LaY3B24 in P4/mmm by r²SCAN => bulk resistivity times mean free path along the axis where the product is largest 19.1 ×10⁻¹⁶ Ω m²
BaZnSn in P-6m2 by r²SCAN => bulk resistivity times mean free path along the axis where the product is largest 151 ×10⁻¹⁶ Ω m²
YSc2Ir in Cmcm by r²SCAN => bulk resistivity times mean free path along the axis where the product is largest 28.2 ×10⁻¹⁶ Ω m², transport spin polarization 7 %
Y3Rh2Ag in P4/mmm by r²SCAN => bulk resistivity times mean free path along the axis where the product is largest 15.2 ×10⁻¹⁶ Ω m²